Simulation summary

Task: estimate the r²SCAN molecular dynamics result for the N primary knock-on atom (PKA) in Si3N4 (β-Si3N4 structure, PKA on a threefold axis, coordinated by 3 Si, 182-atom supercell, T = 0 K, recoil direction [0.03 -0.27 0.24 1], 41° from the direction to a bonded neighbor, impact parameter 0.9 Å with the N atom 2.7 Å ahead).
Answer: maximum excursion d_max of the primary knock-on atom (PKA) following a recoil of 11.9 eV 1.19 Å, maximum excursion d_max of the primary knock-on atom (PKA) following a recoil of 14.3 eV 1.37 Å, maximum excursion d_max of the primary knock-on atom (PKA) following a recoil of 15.7 eV 1.55 Å and maximum excursion d_max of the primary knock-on atom (PKA) following a recoil of 17.2 eV 2.25 Å